Calculated properties

Task: estimate the r²SCAN result for CsNaTeOF$_6$ (space group No. 36).
Answer: formation energy -2.38 eV per atom